Simulation summary

compound  space group  system  functional  remark  result
CdPb3SeTe3  P4/mmm  -  DFT (PBEsol)  doubtful  electronic density of states near the Fermi level (within about 0.2 eV) 0.088 states/eV per atom
tetragonal YHfRu2  P4/mmm  biaxial ε_∥ = -1.2%, (001) plane  rVV10  -  electronic density of states near the Fermi level (within about 0.2 eV) 0.400 states/eV per atom; mean Fermi speed 7.030 10⁵ m/s
HfZrN  Cmmm  +2% uniaxial strain along [010]  WC  -  electronic density of states near the Fermi level (within about 0.2 eV) 0.477 states/eV per atom
rhombohedral GeSi2C2  R3m  at a pressure of 6 GPa  DFT-LDA  -  electronic density of states near the Fermi level (within about 0.2 eV) 0.205 states/eV per atom
tetragonal Ti2Sb  I4/mmm  -  DFT (PBE)  -  electronic density of states near the Fermi level (within about 0.2 eV) 0.956 states/eV per atom
ZnSnSSe  Amm2  at 6 GPa  DFT (PBEsol)  -  electronic density of states near the Fermi level (within about 0.2 eV) 0.253 states/eV per atom; mean Fermi speed 6.264 10⁵ m/s
orthorhombic Zr2CrSi6  C222  -  DFT-LDA  -  electronic density of states near the Fermi level (within about 0.2 eV) 0.354 states/eV per atom
Ni3Pd  Fm-3m  -  r2SCAN+rVV10  -  electronic density of states near the Fermi level (within about 0.2 eV) 1.025 states/eV per atom; mean Fermi speed 3.501 10⁵ m/s; spin polarization near the Fermi level -74.65 %; max. atomic spin moment m_s 0.795 μB
Au2SiP2  Cmcm  at 3 GPa  r2SCAN meta-GGA  -  electronic density of states near the Fermi level (within about 0.2 eV) 0.310 states/eV per atom
Ta2MoCN2  Amm2  -  DFT-LDA  -  electronic density of states near the Fermi level (within about 0.2 eV) 0.175 states/eV per atom
SrLaCuO4  I4mm  -1.5% biaxial strain in the (001) plane  r2SCAN meta-GGA  -  electronic density of states near the Fermi level (within about 0.2 eV) 0.292 states/eV per atom; strain energy 4.240 meV per atom; average in-plane normal stress (+ tensile, − compressive) -3.009 GPa
B2 CoAl  Pm-3m  -  DFT (PBE)  -  electronic density of states near the Fermi level (within about 0.2 eV) 0.415 states/eV per atom; max. atomic spin moment m_s 0.000 μB
hexagonal NbMoN2  P-6m2  +2% equibiaxial strain in (0001), other strain components zero  DFT (PBE)  -  electronic density of states near the Fermi level (within about 0.2 eV) 0.500 states/eV per atom; mean Fermi speed 3.611 10⁵ m/s; strain energy 19.48 meV per atom; average in-plane normal stress (+ tensile, − compressive) 14.11 GPa
orthorhombic Ti3HfCN3  Amm2  biaxial ε_∥ = +1.5%, (100) plane  DFT (PBE)  -  electronic density of states near the Fermi level (within about 0.2 eV) 0.380 states/eV per atom; strain energy 7.434 meV per atom; average in-plane normal stress (+ tensile, − compressive) 7.678 GPa
Ru2Pt  P-3m1  -  DFT (PBEsol)  -  electronic density of states near the Fermi level (within about 0.2 eV) 1.090 states/eV per atom; unscreened plasma energy averaged over polarisation directions 6.620 eV; intraband plasma energy for polarisation parallel to the basal plane 7.199 eV; intraband plasma frequency ω_p (E ∥ c) 5.273 eV; product of resistivity and electron mean free path, averaged over directions 5.617 10⁻¹⁶ Ω m²; ρλ perpendicular to the c-axis 4.791 10⁻¹⁶ Ω m²
cubic scandium monotelluride  Fm-3m  -  DFT (PBEsol)  -  electronic density of states near the Fermi level (within about 0.2 eV) 0.714 states/eV per atom; mean Fermi speed 5.872 10⁵ m/s
orthorhombic TiMoAl4  Amm2  -  revTPSS  -  electronic density of states near the Fermi level (within about 0.2 eV) 0.628 states/eV per atom
cubic LiCaZn2  F-43m  -  DFT (PBE)  -  electronic density of states near the Fermi level (within about 0.2 eV) 0.595 states/eV per atom; mean Fermi speed 4.409 10⁵ m/s
D022 NbPd3  -  -  WC  -  electronic density of states near the Fermi level (within about 0.2 eV) 0.466 states/eV per atom; mean Fermi speed 4.597 10⁵ m/s
rhombohedral NaMoO3  R-3c  biaxial ε_∥ = +1%, (0001) plane  PW91  -  electronic density of states near the Fermi level (within about 0.2 eV) 0.217 states/eV per atom
cubic Sc3GaC  Pm-3m  -  PBE+rVV10L  doubtful  electronic density of states near the Fermi level (within about 0.2 eV) 0.160 states/eV per atom
IrNiGe  Amm2  -  DFT (PBE)  -  electronic density of states near the Fermi level (within about 0.2 eV) 0.693 states/eV per atom
Co3PtGeSi3  R3  -1.2% biaxial strain in the (0001) plane  RPBE  -  electronic density of states near the Fermi level (within about 0.2 eV) 0.456 states/eV per atom
Ca2TiCrO6  P4/mmm  at 12 GPa  DFT (PBEsol)  -  electronic density of states near the Fermi level (within about 0.2 eV) 0.281 states/eV per atom; spin polarization near the Fermi level 95.94 %; max. atomic spin moment m_s 1.490 μB